[B3LYP-D4/C-PCM with no outer waters] [Sn(C2H4NO2)(OH)5]²⁻ anion in water, octahedral, singlet, ligand bound by 1 amine N; ligand, in any protonation state: glycinate: O–H distance for the bond involving the most positive hydrogen atom = 0.969 angstrom, vibrational ZPE = 350.4 kJ mol⁻¹, CN(Sn) = 6